Simulation summary

We ran OFR2 on Ti2Zn3Rh3 (R-3m) (superlattice period 2 + 2) (remark: doubtful: it includes the strain energy of another functional's geometry) and found that its formation energy from the elements is -0.47 eV/atom. When Pt2Cu3Au3 (P2/c) (2 + 2 superlattice) is calculated with DFT-r2SCAN, the formation energy from the elements is -0.07 eV/atom. We ran DFT-PBEsol on Hf3Zr3GeBi2 (P-6) (superlattice period 1 + 1) and found that its formation energy from the elements is -0.36 eV/atom. We ran DFT-PBEsol on Hf4C (Pm-3m) and found that its formation energy from the elements is -0.28 eV/atom. We ran LAK on SnGeO4 (I-4m2) and found that its formation energy from the elements is -1.83 eV/atom. When ordered Mo1.5W1.5Ge (R32) (superlattice period 1 + 1) is calculated with DFT-PBEsol, the formation energy from the elements is -0.05 eV/atom. We ran DFT-PBEsol on Fe2NiGa (F-43m) and found that its formation energy from the elements is -0.19 eV/atom. We ran DFT-HSE06 on NaCuMnTeSe (P3m1) (superlattice period 1 + 1) and found that its formation energy from the elements is -0.80 eV/atom. When MnFe6Pt (Pmm2) is calculated with MACE-MPA-0 (machine-learned potential), the formation energy from the elements is 0.00 eV/atom. When SmBiO2Br2 (P4mm) (superlattice period 1 + 1) is calculated with OFR2 (remark: doubtful: it includes the strain energy of another functional's geometry), the formation energy from the elements is -2.06 eV/atom. We ran OFR2 on Ir2Pb3 (P-3m1) (remark: doubtful: it includes the strain energy of another functional's geometry) and found that its formation energy from the elements is 0.25 eV/atom. We ran rSCAN on HfGaSn2 (I4/mmm) (remark: doubtful: it includes the strain energy of another functional's geometry) and found that its formation energy from the elements is -0.04 eV/atom. When YZn2AlGa (Pma2) (superlattice period 2 + 2) is calculated with DFT-PBEsol, the formation energy from the elements is -0.43 eV/atom. We ran BLYP on HgGeBiSb (P-4) (superlattice period 2 + 2) (remark: doubtful: it includes the strain energy of another functional's geometry) and found that its formation energy from the elements is 0.10 eV/atom. When ZrSnS2Se2 (Cm) is calculated with rVV10, the formation energy from the elements is -0.90 eV/atom. We ran SevenNet-l3i5 (machine-learned potential) on ScTiRuCo (P4mm) and found that its formation energy from the elements is -0.62 eV/atom.